Simulation summary

According to TASK on r2SCAN+rVV10 geometries, WS₂ (2H polytype, P63/mmc) containing 7.7×10²⁰ Mn atoms per cm³ on 4.17% of its W lattice sites (bulk layered, fixed cell of the undoped crystal (r2SCAN+rVV10), periodic neutral dopants, C2v site, SOC excluded) (remark: not checked against measurements; another form is close in energy, and other methods may prefer it; the valence band edge is ill-defined) has a calculated centroid of the second-lowest majority-spin impurity band in the band gap, measured from the valence band maximum of 0.61 eV, a calculated lower edge of the second-lowest majority-spin in-gap impurity band relative to the valence band maximum of 0.50 eV, a calculated second-lowest majority-spin in-gap impurity band, top above E_VBM of 0.69 eV, an occupation of the second-lowest majority-spin in-gap impurity band of 0.0 %, a fraction of the second-lowest majority-spin impurity band in the gap localized on Mn of 30 % and a percentage of the second-lowest-energy majority-spin dopant-induced gap band residing on atoms next to manganese of 30 %.
At the HSE06 on r2SCAN geometries level, a Ga atom (neighbours O at 1.86, 1.96, 1.98 and 2.14 Å; H at 1.62 Å; nearest metal Ga at 3.07 Å; 1.62 Å from the defect) at interstitial H (charge -1; as H on metal; nearest metals Ga at 1.6 Å, Ga at 1.9 Å, Ga at 2.9 Å, Ga at 3.0 Å and Ga at 3.4 Å) in amorphous form of Ga₂O₃ (remark: such values missed their lab check; a learned potential made the glass; usually not the lowest form at this charge; includes a lasting rearrangement of the glass) shows a ⁷¹Ga NMR quadrupolar coupling parameter C_Q of -31.9 MHz and a quadrupolar asymmetry parameter ηQ of 0.78.
At the DFT-r2SCAN level, dissolved Nb in ZrSi₂ (Cmcm, #63) (rich limits from the elemental reference phases or the onset of spontaneous vacancy formation, neglecting secondary compound phases) (remark: this method missed its lab check) shows an activation energy for Zr-vacancy-mediated diffusion at equilibrium under Zr-rich conditions, referenced to the most stable site of 8.32 eV and an equilibrium activation energy for diffusion by the Zr vacancy mechanism, relative to its most stable site (Si-rich limit) of 6.68 eV.
At the r2SCAN+rVV10 on rescaled r2SCAN geometries level, migration of the fluorine interstitial in NbN (P-6m2, #187) (remark: not checked against measurements) shows a migration energy for three-dimensional diffusion excluding zero-point energy of 4.43 eV and a 3D diffusion barrier with r2SCAN zero-point correction of 4.38 eV.
According to RPBE, diffusion of the pair of substitutional Cl and a vacancy on Al sites along the Σ5 (310)[001] symmetric tilt grain boundary in CsCl-type NiAl (remark: not checked against measurements) has a defect segregation energy with respect to bulk NiAl (negative = bound) of -2.06 eV.
According to PBEsol on HSE06 geometries, Bi on Si's site next to S on Si's site in diamond cubic Si (Fd-3m) (charge 0, spin 1/2, about Cs symmetry, nucleus: Si with 1 S at 2.30 Å and 3 Si at 2.33 to 2.36 Å, 4.0 Å from the atom with the most spin) (remark: probably depends on the cell's size; the isotropic part lacks core polarization) has a ²⁹Si isotropic hyperfine coupling constant of -11.0 MHz and an anisotropic ²⁹Si hyperfine constant b (A∥ = a + 2b) of -6.59 MHz.
At the ωB97M-V/SMD//B3LYP-D4 level, the third transition state in the aqueous cleavage of the B-O bond of B(OH)F-OSi(OH)3 (a cluster model of borosilicate glass) by water (helped by H3PO4) (3 further explicit waters, etchant at 1 mol/L, associative path; at this point: H transfer) shows a WBI(B–O_leaving) of 0.57, a net atomic charge of the boron centre from intrinsic atomic orbitals of 0.96 e and an intrinsic atomic orbital (IAO) charge of the departing oxygen of -0.82 e.
According to DFT-r2SCAN, an O atom (bonded to 2 Ga and 2 Zn; 3.91 Å from the defect) at an O vacancy (charge 0; the missing O was bonded to 2 Ga and 1 Zn; nearest metals Ga at 1.0 Å, Ga at 2.0 Å, Zn at 2.4 Å, Zn at 3.1 Å and Zn at 3.6 Å) in amorphous In-Ga-Zn oxide (In:Ga:Zn = 1:3:6) (remark: not checked against measurements; a learned potential made the glass; with the core hole its sign may differ) has an O 1s BE shift (initial state only) vs. mean O BE of the defect-free film of 1.16 eV and an initial-state O 1s core-level shift (CLS) from the same atom's binding energy in the pristine structure of 0.04 eV.
At the ωB97M-V//ωB97X-D3(BJ) level, the gas-phase protolysis Hf(NH2)I3 + NH3 → Hf(NH2)2I2 + HI (remark: this method missed its lab check on transition metals' reaction enthalpies) shows a heat of reaction ΔH at 298 K of 60.6 kJ/mol, a reaction free energy ΔG at 100 °C and 1 bar of 63.1 kJ/mol, a reaction free energy ΔG at 200 °C and 1 bar of 63.0 kJ/mol, a reaction free energy ΔG at 300 °C and 1 bar of 62.6 kJ/mol and a reaction free energy ΔG at 400 °C and 1 bar of 61.9 kJ/mol.
According to r2SCAN+rVV10, the reaction Ta-O-H* + TiCl4 → Ta-O-TiCl3* + HCl (next cycle's ligand exchange; following O-H* + TaCl5 → O-TaCl4* + HCl and then O-TaCl4* + H2O → O-TaCl3(OH)* + HCl and then O-TaCl3(OH)* + H2O → O-TaCl2(OH)2* + HCl and then O-TaCl2(OH)2* + H2O → O-TaCl(OH)3* + HCl and then O-TaCl(OH)3* + H2O → O-Ta(OH)4* + HCl; the grafted Ta is bonded to one O and one OH of the surface) on α-cristobalite SiO₂(101) surface with 4.9 single silanol groups/nm² (in-plane supercell area of 1.63 nm²) has a vacuum-aligned highest occupied eigenvalue of the initial slab of -7.53 eV, an E_LUMO of the slab vs. vacuum (before the step) of -1.79 eV and a change in the supercell dipole moment along the outward surface normal from the pre-reaction surface to the TS of -0.47 e Å.
At the r2SCAN on r2SCAN+rVV10 geometries level, an I atom (bonded to Ti, and to Ru of the surface; one of 2 alike) of intact adsorbed TiI4 on bare Ru(0001) (coverage 0.99 per nm²) (remark: partly dissociated, with a bond stretched by over 18%; at best metastable, as a reacted form is lower) shows a Bader atomic charge q(I) in the electronic ground state of -0.44 e, a q_Bader(I) with the core hole (hole charge included) of -0.01 e and an adsorbate Bader electron gain in the core-hole state (overstates charge transfer) of 0.73.
According to optB88-vdW//rev-vdW-DF2, the decomposition of surface-bound NH₃ to surface-bound NH₂ and H on Mo(110) with 6.2 coadsorbed I atoms per nm² (in-plane cell area 1.12 nm²) (remark: the same calculation in rev-vdW-DF2 missed its lab check on clean surfaces' barriers) has a barrier height from the adsorbed reactant to the transition state of 1.07 eV, an activation energy of the reverse reaction from the separately adsorbed products of 1.60 eV and a transition-state energy relative to that on the clean surface, both referenced to the gas phase of 0.46 eV.
At the TASK on r2SCAN geometries level, InSb (F-43m) with Si replacing 3.12% of the In atoms (4.5×10²⁰ cm⁻³) (periodically arranged neutral impurities, cell dimensions from r2SCAN+rVV10 for the undoped crystal, no spin-orbit interaction) (remark: the same calculation in HSE06 missed its lab check) shows a calculated bandgap shift of the undoped host with the same number of added electrons and a uniform compensating background of -0.009 eV.
According to DFT-r2SCAN, an O atom (bonded to 2 Ga and 2 Zn; 3.51 Å from the defect) at an O vacancy with one H 3.0 Å away (charge -1; as H on metal; the missing O was bonded to 2 Ga and 2 Zn; the metals nearest to the vacant site are Ga at 1.1 Å, Ga at 1.7 Å, Zn at 2.5 Å, Ga at 3.2 Å and Zn at 3.4 Å) in Ga-Zn-O in the amorphous phase (Ga:Zn at. ratio 2:1) (remark: such values missed their lab check; a learned potential made the glass; metals trap two of the electrons; includes a lasting rearrangement of the glass; the sign means little, as η is near 1) has a ¹⁷O quadrupole coupling constant (C_Q) of -2.37 MHz and a quadrupolar asymmetry parameter ηQ of 0.96.
At the DFT-HSE06 level, Vac_Ga–In_Ga in GaN (charge 0, spin 3/2, about Cs symmetry, nucleus: Ga with 4 N at 1.92 to 1.94 Å, 1.94 Å from the atom with the most spin, mean of 2 alike) (remark: the isotropic part lacks core polarization) shows an A_iso(⁶⁹Ga) of -33.3 MHz and a Ga-69 dipolar hyperfine constant A_dip (A∥ = A_iso + 2A_dip) of -0.32 MHz.
At the DFT-HSE06 level, a Ga dangling bond (backed by two As and one O) with Ge in place of the Ga near the interface of Al2O3 on Ga-terminated GaAs(001) (0.7 Å beneath interface 1 in GaAs, upper cation-terminated (001) GaAs–Al₂O₃ interface) (remark: one site in one model; one charge is only metastable; this method missed its lab check) shows a thermodynamic charge transition level ε(+2/+1) referenced to the GaAs valence band maximum of -0.24 eV.
At the optB86b-vdW on r2SCAN geometries level, dissolved Re in VN (P-6m2) (rich limits set by the pure elements or spontaneous vacancies, ignoring other compounds) (remark: the same calculation in r2SCAN missed its lab check) shows an activation energy for V-vacancy-mediated diffusion at equilibrium under V-rich conditions, referenced to the most stable site of 7.17 eV and an activation energy for V-vacancy-mediated diffusion at equilibrium under N-rich conditions, referenced to the most stable site of 4.44 eV.
At the DFT-r2SCAN level, an O atom (bonded to 1 Ga and 2 Zn; 3.56 Å from the defect) at an O vacancy holding one H (charge +1; as H on metal; the missing O was bonded to 3 Ga; nearest metals Ga at 1.8 Å, Ga at 2.3 Å, Ga at 3.1 Å, Zn at 3.1 Å and Ga at 3.5 Å) in amorphous Ga-Zn oxide (Ga:Zn = 5:1) (remark: such values missed their lab check; a learned potential made the glass; the sign means little, as η is near 1) shows a ¹⁷O quadrupole coupling constant (C_Q) of -5.02 MHz and a quadrupolar asymmetry parameter ηQ of 0.99.
At the r2SCAN on r2SCAN+rVV10 geometries level, an O atom (in Cl3OW; bonded to W, and to Co of the surface) of reacted WOCl4 (split into Cl3OW (on Co) and Cl (on Co)) on clean Co(0001) surface (coverage 1.19 × 10¹⁴ cm⁻²) (remark: other products may be lower) shows a Bader atomic charge q(O) in the electronic ground state of -0.91 e, a q_Bader(O) with the core hole (hole charge included) of -0.65 e and an adsorbate Bader electron gain in the core-hole state (overstates charge transfer) of 0.89.
According to ωB97X-D3(BJ), the gas-phase ligand exchange AlF3 + SiCl(CH3)3 → AlClF2 + SiF(CH3)3 has an Al–F bond distance (reacting bond, first reactant) of 1.64 Å, a MBO of the reacting Al–F bond in reactant 1 of 1.15, a Hirshfeld partial charge on the Al atom of the first reactant of 0.86 e, a separation between the Si and Cl atoms of the second reactant's reacting bond of 2.08 Å, a MBO of the reacting Si–Cl bond in reactant 2 of 1.09 and a Hirshfeld (stockholder) charge of silicon in the second reactant of 0.39 e.
At the DFT-HSE06 level, Y_Hf–N_O in monoclinic HfO₂ (charge +3, spin 1/2, on the O site with 3 Hf at a mean 2.08 Å, about C1 symmetry, nucleus: N with 2 O at 1.34 to 1.36 Å, 2 Hf at 2.47 to 2.58 Å and 1 Y at 2.95 Å, part of the defect and with the most spin) shows an isotropic part of the nitrogen-14 hyperfine tensor of 43.0 MHz, a dipolar hyperfine coupling T of ¹⁴N (A∥ = A_iso + 2T) of 41.2 MHz, a ¹⁴N quadrupole coupling constant e²qQ/h of 4.94 MHz, an electric field gradient asymmetry parameter of 0.41, a N↑ − N↓ in the atom's Voronoi cell of 0.664 electrons and an integrated s spin density inside the atomic PAW sphere of 0.023 electrons.
At the rev-vdW-DF2 level, one Pd atom replacing one Si atom 3.0 Å under the Si-terminated (111) face of NiSi₂ (remark: this method missed its lab check on pure metals) shows a substitutional energy of Pd at the Si site (μ_Pd and μ_Si from the pure solids) of -0.40 eV and a segregation energy E_seg with respect to the same type of site at a depth of 4.6 Å (negative if this site is favoured) of 0.19 eV.
At the HISS level, near-interface V_Si in a SiO₂/Si₀.₅Ge₀.₅(001) stack (Si₀.₅Ge₀.₅ strained to Si) (0.9 Å into the Si0.5Ge0.5 from interface 1, at a site bonded to 1 Ge + 2 O + 1 Si) (remark: one site in one model; one charge is only metastable; the defect moves or rebonds away from this site; the same calculation in HSE06 missed its lab check) shows a thermodynamic charge transition level ε(-1/-2) referenced to the Si₀.₅Ge₀.₅ valence band maximum of 2.21 eV.
At the RPBE level, a Cu adatom on Au(100) (remark: the same calculation in r2SCAN+rVV10 missed its lab check on metal adatoms) shows an adsorption energy relative to the free atom (negative = bound) of -2.640 eV.